Simulation summary

r²SCAN run on V7Pd9 in I4/mmm finished: computed energy gap = 0.00 eV